Computed values

compound; symmetry; functional; remark; formation energy per atom [eV atom⁻¹]; lab value
TiSnS2Se2; Imm2; PET-OMat-S (machine-learned potential); -; -0.73; -
BaPd3O4; Pm-3n; r²SCAN; doubtful; -1.21; -
Ba5Sb2O2; C2/m; MACE-MPA-0 (machine-learned potential); -; -1.71; -
Pb2Cd2Sn4Te3S5; Cm; r²SCAN; doubtful: it includes the strain energy of another functional's geometry; -0.43; -
MgV4S8; F-43m; LDA; doubtful: it includes the strain energy of another functional's geometry; -1.19; -
Y5Cu4Al; P4/mmm; GGA-PBEsol; -; -0.27; -
α-Fe2O3; R-3c; HSE; doubtful: it includes the strain energy of another functional's geometry; -1.66; formation enthalpy = -196.5 kcal/mol (hematite, 298 K)
Ba2Mg6In; C2/m; r²SCAN; -; -0.13; -
CaPdGe; P21/c; r2SCAN+rVV10; -; -0.82; -
Na4H4ClF7; Cm; r²SCAN; -; -2.25; -
Cd2HgSe2Te; Imm2; optB86b-vdW; doubtful: it includes the strain energy of another functional's geometry; -0.36; -
CdHg3S2TeSe; Amm2; LDA; doubtful: it includes the strain energy of another functional's geometry; -0.23; -
Hf2CuGe2; C2/m; PET-MAD-S 1.6 (machine-learned potential); -; -0.59; -
titanium diselenide (TiSe2); P63/mmc; r2SCAN+D3(BJ); -; -1.24; -
bismuth metasilicate (Bi2SiO5); Cmc21; SCAN; doubtful: it includes the strain energy of another functional's geometry; -1.94; -
CsSnFBr2; P21/m; HSE; -; -1.76; -
Ti2MnSe3S3; Cm; rVV10; -; -1.03; -
Y3Ga2Ge2; C2/m; GGA-PBEsol; -; -0.82; -
LaHfAs2; R-3m; PET-OMat-S (machine-learned potential); -; -1.27; -
WIr2In; P4/mmm; SevenNet-0 (machine-learned potential); -; -0.13; -
Hf2Ta6SiGe3; C2; GGA-PBEsol; -; -0.48; -
Pd3AgCu2; P-3m1; PET-OMAD-S (machine-learned potential); -; -0.06; -
Rh4PdGa5; P4/mmm; PET-OMat-S (machine-learned potential); -; -0.63; -
Sr2ScTiO6; Fm-3m; MACE-MPA-0 (machine-learned potential); -; -3.13; -